## low-density a-InGaZnO$_{4}$ model with ρ = 5.24 g·cm⁻³, O atom (bonded to 2 Ga and 1 Zn; 3.08 Å from the defect) at an O vacancy holding one H (charge -1; as H on metal; the missing O was bonded to 2 In and 2 Zn; nearest metals In at 1.7 Å, Zn at 1.8 Å, In at 2.1 Å, Zn at 2.3 Å and Ga at 3.4 Å)
LAK on r²SCAN geometries results
remark: such values missed their lab check; a learned potential made the glass; it may ionize in a larger cell; metals trap two of the electrons, and in HSE06 such forms are almost never as stable as charge +1
electric quadrupole coupling constant C_Q of the O-17 nucleus: 4.91 MHz

## alpha-quartz SiO2 in P3221, As on Si's site, charge -1, atom: O with 1 Si at 1.61 Å and 1 As at 1.83 Å, 1.8 Å from the defect
r²SCAN ΔSCF results
remark: such values missed their lab check
O 1s BE shift vs. pristine crystal: -2.13 eV
initial-state term of ΔE$_{B}$(O 1s) (defective minus perfect crystal): -1.45 eV
ΔE$_{B}$(O 1s) due to final-state effects (vs. the pristine host): -0.68 eV

## baddeleyite-type HfO$_{2}$, substitutional nickel impurity at the hafnium site (Ni$_{\mathrm{Hf}}$), spin-polarized, total moment 1 μB at charge state -1 and 2 μB at charge state -2
DD-r²SCAN results
remark: the spin is unsure; such values missed their lab check
ΔE$_{rel}$ at q = -1, initial geometry q = -2: 0.99 eV
Huang–Rhys factor in charge state -1, starting from the geometry of charge state -2: 22
effective phonon energy at charge -1, -1/-2 configuration coordinate: 39 meV
ΔE$_{rel}$ at q = -2, initial geometry q = -1: 1.25 eV
Huang–Rhys factor in charge state -2, starting from the geometry of charge state -1: 29
effective phonon energy at charge -2, -1/-2 configuration coordinate: 38 meV

## HfCp(NMe2)3 adsorbed on hydroxylated rutile SnO2(110), with 4.7 terminal OH and 4.7 bridging OH per nm², intact molecule, surface coverage 0.78 nm^-2
rev-vdW-DF2//r²SCAN+rVV10 results
remark: not checked against measurements; the gap nearly closes, so it's sensitive to the cell and method; depends on the slab's thickness; at best metastable, as a reacted form is lower in r2SCAN+rVV10
adsorption energy, defined as E(adsorbate/surface) − E(surface) − E(free adsorbate): -0.83 eV